Computed values

(100) tetragonal Sc₂Mn₂CSi₂ surface (I4/mmm), 9.4 Å thick | PET-OMat-S (machine-learned potential) | surface energy σ 1.61 J m-2